With MACE-MPA-0 (machine-learned potential), we obtain for La2Co4AsP3 [Amm2, no. 38] a volume per atom of 16 Å3/atom.
Calculations on Rb2CaMgF6 [Fm-3m] (at 4.5 GPa) with SevenNet-0+D3(BJ) (machine-learned potential) yield a volume per atom of 15 Å3/atom.